## Mg3ZnCd2Te6 in P31m
RPBE+D3 results
remark: doubtful: it includes the strain energy of another functional's geometry
mixing enthalpy with respect to P3m1 MgZnTe2 and P3m1 MgCdTe2: -3.717 meV/atom